## bare (110)-oriented molybdenum surface, surface Mo atom (bonded to H and 10 Mo, and to C of the adsorbate; level with the adsorbate-free surface's top heavy atom; one of 2 alike) beside the adsorbed product of the step Pt(MeCp)Me3 → Pt(MeCp)Me2* + Me*, θ = 0.89 nm⁻²
RPBE ΔSCF on r²SCAN+rVV10 geometries results
remark: its lab check passed, but had no case like this; the product may have lower forms
molybdenum 3d5/2 electron binding energy below the Fermi level after calibration against a single experimental peak: 227.75 eV
Mo 3d5/2 binding energy shift relative to the substrate peak: -0.14 eV